Q: What does optB86b-vdW give for rubidium indium oxide (RbInO) (space group No. 12)?
A: The E_f is -1.20 eV per atom.

Task: estimate the VASP (RPBE) result for Os₃Re-covered Os(0001) at P = 100 Pa and T = 400 °C.
Answer: lowest ΔE for place exchange with the second layer -0.43 eV, activation barrier for the O + H reaction 1.62 eV, activation energy for OH + H 1.06 eV and log10 of the cleaning time in s 4.41

Q: What does BEEF-vdW give for Lu₂ScO₃Cl₃ (space group No. 12)?
A: The net magnetic moment μ is 0.00 μ_B/atom.

Q: What does HSE06 give for intermetallic KCaBi (space group No. 62)?
A: The theoretical minimum direct energy gap is 1.42 eV.

Task: estimate the r2SCAN result for LaThB2C2 (space group P2/m).
Answer: theoretical band gap 0.00 eV

Q: What does r2SCAN give for r-BS?
A: The cell volume per atom is 14.5 Å^3/atom.

Task: estimate the r2SCAN result for the (102) surface of SmCuAs2 (space group P4/nmm) (remark: on (102), nearest to As and Sm).
Answer: r2SCAN NH₃* dissociation barrier 0.99 eV, transition-state energy E_TS for dissociative adsorption of NH₃ (r²SCAN) 0.00 eV and E_FS(NH₃ dissociation, adjacent fragments, r²SCAN) -1.07 eV

Q: What does r2SCAN give for Sr2OI2 (space group Ibam)?
A: The density is 4.60 g/cc, the decomposition energy (negative if stable) is -18 meV/atom and the cohesive energy is 4.19 eV per atom.

Q: What does r²SCAN+rVV10 give for intermetallic CsMgPt₅Bi₂ (space group No. 123)?
A: The density is 12.53 g/cc, the decomposition energy (negative if stable) is 148 meV/atom, the cohesive energy is 4.59 eV per atom and the electronic density of states at the Fermi level N(E_F) is 0.70 per eV per atom.

Q: What does RPBE give for the (101) face of neptunium copper germanide (NpCu₂Ge₂) (space group No. 139)?
A: The DFT-RPBE adsorption energy E_ads of H is -0.60 eV, the CH₃ adsorption energy using the revised PBE functional of Hammer, Hansen and Nørskov is 0.52 eV and the H adsorption energy minus CH₃ adsorption energy (RPBE) is -1.12 eV.

Task: estimate the r2SCAN result for intermetallic HfPd₃ (space group No. 194).
Answer: cell volume per atom 15.8 Å^3/atom

Task: estimate the r²SCAN+rVV10, against HSE06's band edges result for a Hᵢ center in rubidium tin bromide (RbSnBr₃) (space group No. 33).
Answer: donor level below the CBM 1.60 eV, acceptor ionization energy 0.11 eV and energy separation between the deepest defect level and the nearest band edge 0.11 eV

Task: estimate the optB86b-vdW result for ThZr₃ICl₃ (space group No. 6).
Answer: theoretical band gap 0.00 eV

Q: What does vdW-DF-cx give for WTeSe (space group P-3m1)?
A: The theoretical band gap is 0.59 eV.

Task: estimate the VASP (PBE-D3) result for SiO₂ with ATO topology at 335 K and 8 bar (Xe alone).
Answer: intracrystalline diffusion barrier 0.660 RT and log₁₀ of Henry's constant K_H in mmol/(g·bar) 1.51

Q: What does PBE give for the (001) face of rubidium iridium germanide (RbIrGe) (space group No. 129)?
A: The WF is 1.78 eV.